Calculated properties

Pb4TeS3 (No. 221) by MACE-MPA-0 (machine-learned potential) (remark: doubtful: the cell and its end members may not have kept one structure) → formation energy referenced to the Fm-3m phases of PbTe and PbS 70.23 meV per atom
Pb2TeS (No. 123) by HSE06 (remark: doubtful: it includes the strain energy of another functional's geometry) → formation energy referenced to the Fm-3m phases of PbTe and PbS 93.04 meV per atom